{"formula": "CsSbTeO6", "sg": "Imma, #74", "xc": "r²SCAN", "average partial charge on cesium by Bader partitioning [e]": 0.91, "average partial charge on antimony by Bader partitioning [e]": 3.16, "average partial charge on tellurium by Bader partitioning [e]": 3.53, "average partial charge on oxygen by Bader partitioning [e]": -1.27}
{"formula": "VNi3Pt6", "sg": "P21/m", "xc": "r²SCAN", "average partial charge on vanadium by Bader partitioning [e]": 1.36, "average partial charge on nickel by Bader partitioning [e]": 0.44, "average partial charge on platinum by Bader partitioning [e]": -0.45}
{"formula": "TlCdBr2Cl", "sg": "P4/mmm, #123", "xc": "r2SCAN+rVV10", "average partial charge on thallium by Bader partitioning [e]": 0.79, "average partial charge on cadmium by Bader partitioning [e]": 1.15, "average partial charge on bromine by Bader partitioning [e]": -0.63, "average partial charge on chlorine by Bader partitioning [e]": -0.69}
{"formula": "Sr6Ag2N", "sg": "P21/c, #14", "xc": "r²SCAN", "average partial charge on strontium by Bader partitioning [e]": 1.14, "average partial charge on silver by Bader partitioning [e]": -2.38, "average partial charge on nitrogen by Bader partitioning [e]": -2.07}